Calculations on the Na₅HCl₄ (100) surface [I4/mmm] (7.8 Å film) with TPSS yield an ionization energy of 5.43 eV. With r²SCAN+rVV10, we obtain for the PbHfO₃ (110) surface [C2/m] (7.5 Å film) an ionization energy of 5.45 eV.